Calculated properties

With WC, we obtain for trigonal AuNi2 (P-3m1) a DOS near EF (about ±0.4 eV) of 1.346 states/eV per atom, a spin polarization ratio near the Fermi energy of -65.39 % and a highest spin magnetic moment among all atomic sites of 0.603 Bohr magnetons.